Computed values

tetragonal MgO4S (110) (I4_1/amd), 11.6 Å film by LAK -> conduction band minimum below the vacuum level 2.45 eV
GaRhSe3, two-dimensional crystal by DFT (r2SCAN) -> conduction band minimum below the vacuum level 4.74 eV
BaHOBr (Pnma), (010) surface, 6.5 Å film by hybrid DFT (HSE06) -> conduction band minimum below the vacuum level 1.34 eV
tetragonal Fr2NbRbTe4 (100) (I-42m), 18.4 Å film by hybrid DFT (HSE06) (remark: doubtful: the cells may differ in a second way, such as a distortion that only some of them made, so their differences needn't come from the stated change) -> conduction band minimum below the vacuum level 3.34 eV
K2Li2SnTe4, (110) surface slab, about 9 Å thick (on the ordered crystal's own axes) by DFT (PBEsol) -> conduction band minimum below the vacuum level 4.13 eV
tetragonal Al2As2InSb (100) (I-4m2), 10.6 Å film by HSE03 -> conduction band minimum below the vacuum level 4.18 eV
AsSe2, neutral selenium monovacancy (next to 1 As) in a sheet, 30-atom cell by r²SCAN+D3(BJ)-ATM (remark: doubtful) -> conduction band minimum below the vacuum level 3.94 eV
monoclinic PtSe4Sn (C2/m), two-dimensional crystal, 3 layers by r²SCAN+rVV10 -> conduction band minimum below the vacuum level 5.01 eV
monoclinic K2PbSeTe (010) (P2_1/m), 13.5 Å film by r²SCAN+rVV10+SOC -> conduction band minimum below the vacuum level 2.65 eV
Hf4SnS10 (C2/m), sheet, 2 layers by MS1 -> conduction band minimum below the vacuum level 5.33 eV
InSbSe3, neutral selenium monovacancy (next to 3 In and 3 Sb) in a sheet, 20-atom cell by DFT (PBEsol) -> conduction band minimum below the vacuum level 4.70 eV
hexagonal GeSc2Te (11-20) (P6_3/mmc), 4.0 Å film by hybrid DFT (HSE06) (remark: doubtful: this k-mesh is coarse for a metal) -> conduction band minimum below the vacuum level 4.18 eV
orthorhombic AuRb3Sn4 (100) (Pmmn), 10.6 Å film by DFT (PBEsol) -> conduction band minimum below the vacuum level 2.94 eV
cubic AcHO (110) (F-43m), 10.3 Å film by DFT (PBEsol) -> conduction band minimum below the vacuum level 0.94 eV
monoclinic CrF8Sc2 (110) (C2/m), 5.1 Å film by HISS -> conduction band minimum below the vacuum level 2.44 eV
monoclinic I4LiSc (C2/m), two-dimensional crystal, 1 layer by TM -> conduction band minimum below the vacuum level 4.48 eV
tetragonal O4TiZr (100) (P-42_1m), 7.1 Å film by EV93 -> conduction band minimum below the vacuum level 4.20 eV
monoclinic CdLiRbS2 (010) (C2/m), 4.2 Å film by DFT (PBEsol) -> conduction band minimum below the vacuum level 2.43 eV
monoclinic Ag2HgSe3SiTe (010) (Cm), 4.2 Å film by hybrid DFT (HSE06) -> conduction band minimum below the vacuum level 3.48 eV
Sb4SeTe5, neutral tellurium monovacancy (site 2 of 3) in a sheet, 20-atom cell by AM05 (remark: doubtful) -> conduction band minimum below the vacuum level 4.28 eV
monoclinic NbO5V (010) (P2_1/m), 3.7 Å film by vdW-DF -> conduction band minimum below the vacuum level 4.59 eV
okayamalite (B2Ca2O7Si), (100) slab, 7.1 Å film by hybrid DFT (HSE06) -> conduction band minimum below the vacuum level 1.01 eV
SrNiH6 (R-3m), (11-20) surface, 11.6 Å film by DFT (LDA) -> conduction band minimum below the vacuum level 3.94 eV
monoclinic Rb2Se4Sn2Sr (010) (C2/m), 8.4 Å film by DFT (LDA) -> conduction band minimum below the vacuum level 2.84 eV